Simulation summary

We ran rev-vdW-DF2 on a bilayer of SnSSe (S-Sn-Se from the bottom) midway between AbC AbC and AbC BcA stacking (stacking notation starts at the bottom, capitals mark anions) (remark: not checked against measurements; sensitive to the choice of valence shells) and found that its energy difference ΔE from the AbC AbC configuration is 30.74 meV per unit cell and its interlayer spacing d (between the facing atomic planes) is 3.121 Å.